DFT results

HSE06 on r2SCAN geometries gives an O atom (neighbours Ga at 1.82 Å (which has 3 O), Ga at 1.85 Å (4 O), In at 2.35 Å (5 O); 2.39 Å from the defect) at an O vacancy holding one H (charge 0; as H on metal; the missing O was bonded to 2 In, 1 Ga and 1 Zn; nearest metals Zn at 1.9 Å, Ga at 1.9 Å, In at 2.0 Å, In at 2.4 Å and Zn at 3.2 Å) in amorphous InGaZnO4 (cooled at 3 K/ps) (remark: a learned potential made the glass; it may ionize in a larger cell; this form is never the stable one in HSE06) a l = 0 component of the spin population in the atom's PAW augmentation sphere of 0.003 electrons and a n$_p$↑ − n$_p$↓ within the atomic PAW sphere of 0.047 electrons.